compound, functional, remark, result
glassy Hf0.64Mg0.3La0.06Ox, DFT (r2SCAN), a learned potential made the glass, DC dielectric constant 18.3
"glassy germanium-antimony-tellurium (25 at.% Ge, 25 at.% Sb and 50 at.% Te)", r2SCAN with HSE06's shift, a learned potential made the glass, RI at 1550 nm 5.129
glassy Hf0.59Sc0.17Zr0.15Si0.09Ox, r2SCAN with HSE06's shift, a learned potential made the glass, calculated optical band gap (Tauc) 5.51 eV; RI at 633 nm 2.045
"glassy Ge–As–Se (5 at.% Ge, 28 at.% As and 67 at.% Se)", r2SCAN+rVV10, a learned potential made the glass, mass density ρ_m 4.365 g/cm3; Young's modulus of elasticity 14.4 GPa; average number of nearest neighbors per atom 2.39; mean bond length 2.410 Å; energy of formation -0.0502 eV/atom
"glassy Al-La-O-N (cation ratio Al:La = 54:46, N/(N+O) = 0.05)", DFT (r2SCAN), a learned potential made the glass, DC dielectric constant 16.4
"glassy Si-Ca-O-N (cation ratio Si:Ca = 94:6, N/(N+O) = 0.52)", DFT (r2SCAN), a learned potential made the glass, DC dielectric constant 6.93
glassy In0.31Ga0.27Si0.27Ge0.15Ox, DFT (r2SCAN), a learned potential made the glass, DC dielectric constant 10.1
amorphous Si53K24B23 oxide, r2SCAN with HSE06's shift, a learned potential made the glass, calculated optical band gap (Tauc) 6.32 eV; RI at 633 nm 1.482
amorphous Zn69W17Ga14 oxide, r2SCAN with HSE06's shift, a learned potential made the glass, RI at 633 nm 1.976
glassy NbSiOx (Nb:Si = 92:8), r2SCAN with HSE06's shift, a learned potential made the glass, calculated optical band gap (Tauc) 4.16 eV
"glassy Si-Al-Y-O-N (cation ratio Si:Al:Y = 66:17:17, N/(N+O) = 0.22)", r2SCAN+rVV10, a learned potential made the glass, mass density ρ_m 3.160 g/cm3; Young's modulus of elasticity 121 GPa; mean cation coordination number 4.45; mean bond length 1.857 Å; energy of formation -2.68 eV/atom
glassy Si0.52Al0.28Ge0.2Ox, r2SCAN with HSE06's shift, a learned potential made the glass, calculated optical band gap (Tauc) 5.53 eV; RI at 633 nm 1.536
"glassy silicon-carbon-nitrogen (63 at.% Si, 29 at.% C and 8 at.% N, 2.668 g/cc)", DFT (r2SCAN), a learned potential made the glass, DC dielectric constant 15.0
"glassy Si-Al-Y-O-N (cation ratio Si:Al:Y = 51:31:18, N/(N+O) = 0.1)", hybrid DFT (HSE06), a learned potential made the glass, calculated electronic band gap taking tail states into account 4.89 eV
glassy Hf0.65Y0.35Ox, r2SCAN+rVV10, a learned potential made the glass, mass density ρ_m 7.928 g/cm3; Young's modulus of elasticity 125 GPa; mean cation coordination number 6.33; mean bond length 2.172 Å; energy of formation -3.78 eV/atom
"glassy Si-Mg-O-N (cation ratio Si:Mg = 75:25, N/(N+O) = 0.46)", r2SCAN+rVV10, a learned potential made the glass, mass density ρ_m 2.847 g/cm3; Young's modulus of elasticity 156 GPa; mean cation coordination number 4.16; mean bond length 1.799 Å; energy of formation -2.05 eV/atom
amorphous Sn50Ge28Zn22 oxide, DFT (r2SCAN), a learned potential made the glass, DC dielectric constant 12.4
glassy Zr0.67Si0.24La0.09Ox, r2SCAN with HSE06's shift, a learned potential made the glass, calculated optical band gap (Tauc) 5.32 eV; RI at 633 nm 2.020
amorphous Al59La26Hf10Y5 oxynitride with 23% N, DFT (r2SCAN), a learned potential made the glass, DC dielectric constant 15.4
"glassy La-Si-O-N (cation ratio La:Si = 51:49, N/(N+O) = 0.33)", hybrid DFT (HSE06), a learned potential made the glass, calculated electronic band gap taking tail states into account 3.95 eV
"glassy Zr-Hf-O-N (cation ratio Zr:Hf = 65:35, N/(N+O) = 0.3)", r2SCAN with HSE06's shift, a learned potential made the glass, calculated optical band gap (Tauc) 3.47 eV; RI at 633 nm 2.440
"glassy Sn–Ga–Te (15 at.% Sn, 11 at.% Ga and 74 at.% Te)", r2SCAN with HSE06's shift, a learned potential made the glass, RI at 1550 nm 4.582
"glassy Si0.738C0.263:H (20 at.% H, 2.345 g/cc)", r2SCAN+rVV10, a learned potential made the glass, Young's modulus of elasticity 127 GPa; mean bond length 2.126 Å; energy of formation 0.191 eV/atom; P 0.64 GPa
amorphous Si76Sr24 oxide, r2SCAN+rVV10, a learned potential made the glass, mass density ρ_m 2.911 g/cm3; Young's modulus of elasticity 60.3 GPa; mean cation coordination number 4.57; mean bond length 1.943 Å; energy of formation -3.08 eV/atom